Calculated properties

We ran r²SCAN on CrV$_{5}$C$_{4}$ (space group Cm) and found that its average distance between Cr and its 4 nearest neighbours is 2.108 Å and its average distance between V and its 4 nearest neighbours is 2.069 Å.